First-principles data

When the reaction O-AlMe2* + MeNH2 → O-AlMe(NHMe)* + CH4 (co-reactant's ligand exchange; following O-H* + AlMe3 → O-AlMe2* + CH4; the grafted Al is bonded to one O and one OH of the surface) on (101) face of α-cristobalite (SiO2) bearing 4.9 single silanols (≡Si–OH) per square nanometre (lateral cell size 1.63 nm²) is calculated with HSE06-D3(BJ)//r2SCAN+rVV10 with a ωB97M-V cluster correction (remark: not checked against measurements; includes a rearrangement of the surface), the adsorption energy E_ads of the reactant (negative = exothermic) is -1.14 eV.